First-principles data

Q: What does HSE06 give for CoTe (P63/mmc) (on the lattice of CrTe)?
A: The maximum local spin moment is 2.689 Bohr magnetons.

Task: estimate the HISS result for LiSmS2 (R-3m, No. 166) (under +3.38% shear between [0001] and [11-20]).
Answer: maximum local spin moment 4.998 Bohr magnetons

Q: What does WC give for Na2AuCoO4 (Cm, No. 8)?
A: The maximum local spin moment is 1.523 Bohr magnetons.

Q: What does LDA give for MnNb2O6 (C2/m, No. 12)?
A: The maximum local spin moment is 4.304 Bohr magnetons.

Q: What does HSE06 give for Sr2MnO2Cl2 (I4/mmm) (-0.8% uniaxial strain along [001])?
A: The maximum local spin moment is 4.301 Bohr magnetons, the E(ε) − E(0) is 0.254 meV atom⁻¹ and the σ (uniaxial, tension positive) is -0.524 GPa.

Q: What does HSE06 give for Eu2FeH6 (Fm-3m, No. 225) (under biaxial strain of +1% in the (001) plane, other dimensions fixed)?
A: The maximum local spin moment is 6.884 Bohr magnetons, the E(ε) − E(0) is 1.010 meV atom⁻¹ and the average in-plane normal stress (+ tensile, − compressive) is 1.418 GPa.

Q: What does rev-vdW-DF2+U give for Al3VO4Cl4 (Fmm2, No. 42)?
A: The maximum local spin moment is 1.904 Bohr magnetons.

Task: estimate the LAK result for Fr2MoOI5 (I4mm, No. 107) (-1.5% axial strain in the [110] direction) (remark: not the ground state).
Answer: maximum local spin moment 0.901 Bohr magnetons

Task: estimate the vdW-DF-C09 result for MnNbVO6 (P1, No. 1).
Answer: maximum local spin moment 4.291 Bohr magnetons

Task: estimate the LDA result for Mg3Mn3Se4Te2 (P3m1, No. 156) (remark: not the ground state).
Answer: maximum local spin moment 4.282 Bohr magnetons

Task: estimate the HSE06 result for Li2RuBr6 (R-3).
Answer: maximum local spin moment 1.617 Bohr magnetons

Q: What does PBEsol give for Nd2W2O9 (P-1, No. 2)?
A: The maximum local spin moment is 2.941 Bohr magnetons.